{"formula": "VNbCN", "sg": "P3m1", "case": "+3% (0001) biaxial strain, out-of-plane dimension fixed", "xc": "LDA", "mean density of states in a window of roughly ±0.2 eV centred on EF [states/eV per atom]": 0.605, "average vF [10⁵ m/s]": 3.278}
{"formula": "ZrWC", "sg": "P3m1", "case": "(11-20) plane strained biaxially by -1.5%", "xc": "RPBE", "mean density of states in a window of roughly ±0.2 eV centred on EF [states/eV per atom]": 0.550, "average vF [10⁵ m/s]": 2.212}
{"formula": "tungsten dioxide (WO2)", "sg": "Fm-3m", "xc": "rev-vdW-DF2", "mean density of states in a window of roughly ±0.2 eV centred on EF [states/eV per atom]": 1.506, "average vF [10⁵ m/s]": 2.040, "modulus of rigidity (Hill average) [GPa]": 57.71, "VRH Young's modulus [GPa]": 163.0, "total-energy difference E − E_P63/mmc [meV per atom]": 469.6}
{"formula": "AuCo4In3", "sg": "P-6m2", "case": "at 2.5 GPa", "xc": "PBEsol", "mean density of states in a window of roughly ±0.2 eV centred on EF [states/eV per atom]": 1.021, "degree of spin polarisation around EF [%]": -63.60, "max. atomic spin moment ms [Bohr magnetons]": 1.871}
{"formula": "SnGe", "sg": "P63/mmc", "xc": "LDA", "mean density of states in a window of roughly ±0.2 eV centred on EF [states/eV per atom]": 0.525, "average vF [10⁵ m/s]": 10.21, "modulus of rigidity (Hill average) [GPa]": 18.94, "VRH Young's modulus [GPa]": 51.42, "relative energy vs. the wurtzite polymorph [meV per atom]": 181.9, "Hill-averaged Poisson ratio": 0.357}
{"formula": "Nb2CGe", "sg": "P63/mmc", "case": "on the lattice of Nb2CSn", "xc": "LDA", "mean density of states in a window of roughly ±0.2 eV centred on EF [states/eV per atom]": 0.477}
{"formula": "NbMoSe4", "case": "sheet, +2.25% in-plane biaxial strain", "xc": "revPBE", "mean density of states in a window of roughly ±0.2 eV centred on EF [states/eV per atom]": 0.567}
{"formula": "PdNiSi2", "sg": "Pmn21", "case": "+1% biaxial strain in the (100) plane, other dimensions held", "xc": "PBE", "mean density of states in a window of roughly ±0.2 eV centred on EF [states/eV per atom]": 0.280, "energy relative to the unstrained structure [meV per atom]": 2.745, "average in-plane normal stress (+ tensile, − compressive) [GPa]": 3.213}
{"formula": "palladium (Pd)", "xc": "TPSS", "mean density of states in a window of roughly ±0.2 eV centred on EF [states/eV per atom]": 2.120, "average vF [10⁵ m/s]": 2.884}
{"formula": "CoPdPt2Ge2Si2", "sg": "I4mm", "case": "(001) plane strained biaxially by +1%", "xc": "PBEsol", "mean density of states in a window of roughly ±0.2 eV centred on EF [states/eV per atom]": 0.217, "energy relative to the unstrained structure [meV per atom]": 2.299, "average in-plane normal stress (+ tensile, − compressive) [GPa]": 2.606}
{"formula": "orthorhombic NiGe", "sg": "Pnma", "case": "+0.8% biaxial strain in the (010) plane", "xc": "PBE", "mean density of states in a window of roughly ±0.2 eV centred on EF [states/eV per atom]": 0.304, "average in-plane normal stress (+ tensile, − compressive) [GPa]": 1.222}
{"formula": "MoCoNiCu", "sg": "I-4m2", "case": "+2.25% shear deformation between [110] and [001]", "xc": "PBE", "mean density of states in a window of roughly ±0.2 eV centred on EF [states/eV per atom]": 0.819, "average vF [10⁵ m/s]": 2.733, "energy relative to the unstrained structure [meV per atom]": 1.940, "shear stress [GPa]": 2.277}
{"formula": "Hf4ZrN5", "sg": "R-3m", "case": "pressurized to 15 GPa", "xc": "PBEsol", "mean density of states in a window of roughly ±0.2 eV centred on EF [states/eV per atom]": 0.310}
{"formula": "aluminum (Al)", "case": "fcc (A1) input geometry", "xc": "PBE", "mean density of states in a window of roughly ±0.2 eV centred on EF [states/eV per atom]": 0.412, "average vF [10⁵ m/s]": 14.34, "modulus of rigidity (Hill average) [GPa]": 28.00, "VRH Young's modulus [GPa]": 75.10, "energy relative to hcp [meV per atom]": -29.73, "experiment": "shear modulus = 25 GPa, Young's modulus = 70 GPa (thin rod)"}
{"formula": "Au2PbHfO4", "sg": "P-3m1", "case": "cell parameters taken from Ag2PbHfO4", "xc": "PBEsol", "remark": "doubtful", "mean density of states in a window of roughly ±0.2 eV centred on EF [states/eV per atom]": 0.186}
{"formula": "SrGeCO", "sg": "P3m1", "xc": "r2SCAN+rVV10", "mean density of states in a window of roughly ±0.2 eV centred on EF [states/eV per atom]": 0.932, "average vF [10⁵ m/s]": 2.036}